3R-LaCuO2 by PET-OMAD-S (machine-learned potential) -> elastic tensor component C44 7.97 GPa, Hill-averaged Poisson ratio 0.429